| Formula | Symmetry | Case | Theory | Configuration coordinate displacement ΔQ for the -3/-4 transition [amu^½ Å] | Maximum atomic displacement between charge states -3 and -4 [Å] |
|---|---|---|---|---|---|
| hafnium dioxide (HfO₂) | Pca2₁ | Ta_Hf defect, spin state with total moment 0 μB for defect charge -3 and 1 μB for defect charge -4 | hybrid DFT (HSE06) | 7.82 | 0.44 |